Calculated properties

theta-Al$_{2}$O$_{3}$ (C2/m, monoclinic), O vacancy paired with an O vacancy, charge -1, spin 1/2, on the O site with 3 Al at a mean 1.83 Å and the O site with 3 Al at a mean 1.79 Å, about C1 symmetry by DD-PBE0 on HSE06 geometries -> net spin on all the Al atoms 0.72 electrons, net spin on all the O atoms 0.28 electrons
wurtzite AlN (P6$_{3}$mc, hexagonal), substitutional Ca impurity at the Al site paired with a substitutional O impurity at the N site, charge +1, spin 1/2, about C1 symmetry by r2SCAN on HSE06 geometries -> net spin on all the Al atoms 0.00 electrons, net spin on all the Ca atoms 0.05 electrons, net spin on all the N atoms 0.95 electrons, net spin on all the O atoms 0.00 electrons